Computed values

The (100) surface of Na4OI2 (I4/mmm) (6.9 Å film) was studied in r2SCAN+D4, where its ionization energy equals 4.49 eV.
Within r2SCAN+D3(BJ)-ATM, tetragonal NaAlSe$_2$ (I4/mcm) is found to have a ΔH$_f$ of -1.21 eV per atom.